DFT results

Calculations on Ba2NiCd (R3m) with r2SCAN yield a volume per atom of 39.4 A^3/atom.

Calculations on AsBi$_2$Ca$_4$SbZn$_2$ (No. 8) with r2SCAN yield a volume per atom of 27.6 A^3/atom.

With PBEsol, we obtain for Na2LiAlI4 (I4/mmm) a θ$_D$ from elastic constants of 165.5 K.

Calculations on InGaO3 (Cmc21) with LDA (remark: doubtful: it includes the strain energy of another functional's geometry) yield a formation energy from the elements of -1.97 eV per atom.

Calculations on Ge$_8$Pb$_3$Sn (No. 25) with PBEsol (remark: without LO-TO splitting) yield a highest phonon wavenumber at q = 0 (without LO–TO splitting) of 246 cm^-1.

Calculations on LiS$_2$Y (No. 166) with r2SCAN yield a calculated minimum direct band gap of 3.403 eV.

Calculations on La$_2$PtRu$_3$ (No. 166) with SevenNet-l3i5 (machine-learned potential) (remark: without LO-TO splitting) yield a highest phonon wavenumber at q = 0 (without LO–TO splitting) of 192 cm^-1.

With HLE17, we obtain for AlO$_8$ScTa$_2$ (No. 10) a m$_h$* (harmonic average over directions) of 2.237 m_e.

Calculations on C$_6$Si$_5$Ta (No. 156) with r2SCAN yield a density ρ of 4.958 g/cm³, an average nearest-neighbor distance of 1.908 Å, a unit cell dimension a of 3.120 Å, a cell parameter along the c axis of 15.63 Å and a mean distance between the tantalum site and the 4 closest atoms of 2.065 Å.

With PBEsol, we obtain for CrMnTa$_2$ (No. 123) a C13 of 149.7 GPa, a C33 of 444.0 GPa, a C44 of 73.55 GPa, a polycrystalline Poisson's ratio ν (Hill average) of 0.329, a polycrystalline longitudinal sound velocity of 5.217 km/s and a transverse sound velocity v$_t$ of the polycrystalline aggregate of 2.634 km/s.

With PBEsol+DMFT, we obtain for Mn$_5$Os (No. 65) a largest persistent d-electron local moment in the paramagnet of 0.871 μB, a largest instantaneous d-shell magnetic moment of 2.213 μB and a quasiparticle mass enhancement of 1.978.

With HSE06, we obtain for NTiZr$_2$ (No. 71) (on the lattice of HfZr2N) (remark: without LO-TO splitting) a highest phonon wavenumber at q = 0 (without LO–TO splitting) of 560 cm^-1.

With PBEsol, we obtain for AgAuCuZn (No. 47) a density ρ of 12.30 g/cm³, an average nearest-neighbor distance of 2.699 Å, a unit cell dimension a of 3.591 Å, a lattice constant b of 4.030 Å, a cell parameter along the c axis of 4.047 Å and a mean distance between the silver site and the 12 closest atoms of 2.753 Å.

With r2SCAN+SOC, we obtain for Ag$_2$AlCdGaS$_8$Zn$_3$ (No. 1) a m$_e$* of 0.20 m_e.

Calculations on Al$_4$Ga$_2$N$_5$P (No. 156) (+1.5% biaxial strain in the (11-20) plane) with r2SCAN+rVV10 yield a density of states N(E) averaged over approximately E$_F$ ± 0.4 eV of 0.049 states/eV per atom, a strain energy of 5.928 meV per atom and an average of the two in-plane principal stresses (tension taken as positive) of 5.249 GPa.

Calculations on Ag$_2$InZr (No. 216) with rMS-RPBEl yield a volume per atom of 19.5 A^3/atom.